DFT results

According to r²SCAN+rVV10, HgSn4Br8 [C2/m] has a normalized first moment of the occupied Br 4p projected density of states about the VBM of -2.14 eV.

According to r²SCAN+rVV10, monoclinic Cs3BiCl6 [C2/c] has a normalized first moment of the occupied Cl 3p projected density of states about the VBM of -1.53 eV.

At the r²SCAN+rVV10 level, Bi2TeSeBr2 [P3m1] shows a normalized first moment of the occupied Te 5p projected density of states about the VBM of -1.71 eV, a 4p orbital population per Se atom (occupied states) of 4.4, a normalized first moment of the occupied Se 4p projected density of states about the VBM of -2.14 eV, a 4p orbital population per Br atom (occupied states) of 5.4 and a normalized first moment of the occupied Br 4p projected density of states about the VBM of -2.45 eV.

At the r²SCAN+rVV10 level, vacancy-ordered double perovskite Cs2TeI6 shows a normalized first moment of the occupied I 5p projected density of states about the VBM of -1.24 eV.

At the r²SCAN+U+rVV10 level, RbTlMoBr6 [P-31c] shows a normalized first moment of the occupied Mo 4d projected density of states about the VBM of -3.07 eV, a 4p orbital population per Br atom (occupied states) of 5.4 and a normalized first moment of the occupied Br 4p projected density of states about the VBM of -2.29 eV.

According to r²SCAN+rVV10, monoclinic Cs6GaBi3 [P2_1/m] has a normalized first moment of the occupied Bi 6s projected density of states about the VBM of -9.73 eV, a 6p orbital population per Bi atom (occupied states) of 4.3 and a normalized first moment of the occupied Bi 6p projected density of states about the VBM of -0.87 eV.

At the r²SCAN+rVV10 level, triclinic TlRe3S4Cl2 [P-1] shows a normalized first moment of the occupied S 3p projected density of states about the VBM of -3.17 eV, a 3p orbital population per Cl atom (occupied states) of 5.4 and a normalized first moment of the occupied Cl 3p projected density of states about the VBM of -2.61 eV.

According to r²SCAN+rVV10, monoclinic K2AgU2Se6 [C2/m] has a normalized first moment of the occupied U 5f projected density of states about the VBM of -1.16 eV, a 4p orbital population per Se atom (occupied states) of 4.5 and a normalized first moment of the occupied Se 4p projected density of states about the VBM of -2.52 eV.

At the r²SCAN+rVV10 level, KNaNpSe3 [P21/m] shows a normalized first moment of the occupied Se 4p projected density of states about the VBM of -1.60 eV.

According to r²SCAN+U, monoclinic K2NaPuBr6 [P2_1/c] has a normalized first moment of the occupied Br 4p projected density of states about the VBM of -1.93 eV.

At the r²SCAN+rVV10 level, tetragonal Cs4Pb3Cl10 [I4/mmm] shows a normalized first moment of the occupied Cl 3p projected density of states about the VBM of -2.75 eV.

At the r²SCAN+U+rVV10 level, monoclinic Np2VCl8 [C2/m] shows a normalized first moment of the occupied Cl 3p projected density of states about the VBM of -3.92 eV.

At the r²SCAN+rVV10 level, RbCuHfTe3 [P21/m] shows a normalized first moment of the occupied Te 5s projected density of states about the VBM of -11.47 eV, a 5p orbital population per Te atom (occupied states) of 4.7 and a normalized first moment of the occupied Te 5p projected density of states about the VBM of -3.02 eV.

According to r²SCAN+U, triclinic HgUBr6 [P-1] has a normalized first moment of the occupied Br 4p projected density of states about the VBM of -1.70 eV.

According to r²SCAN+rVV10, orthorhombic Hg4AsI5 [Cmce] has a normalized first moment of the occupied I 5p projected density of states about the VBM of -1.41 eV.

According to r²SCAN+rVV10, orthorhombic RbCaGaTe3 [Cmcm] has a normalized first moment of the occupied Te 5s projected density of states about the VBM of -10.46 eV, a 5p orbital population per Te atom (occupied states) of 4.8 and a normalized first moment of the occupied Te 5p projected density of states about the VBM of -1.77 eV.